DFT results

## perovskite-phase NdInO3, Pnma phase, no external stress, a ≤ b ≤ c in pseudocubic notation
PBEsol results
cell parameter a: 4.074 angstrom
unit-cell edge length b: 4.079 angstrom
length of lattice vector c: 4.079 angstrom
volume per formula unit: 67.70 Å^3

## ligand-dissociation step Ru(cyclo[CCHCHCHCH])(C2H5)(CO)2* ⟶ Ru(C2H5)(CO)2* + cyclo[CCHCHCHCH]* at the Ru(0001) surface
rev-vdW-DF2 results
breaking Ru-C bond distance at the TS: 2.92 angstrom
magnitude of the imaginary frequency at the transition state in the rigid-slab approximation: 88 cm-1
net QTAIM charge on the adsorbate in the transition state: -1.27 e
ZPVE correction to the forward barrier height: -0.05 eV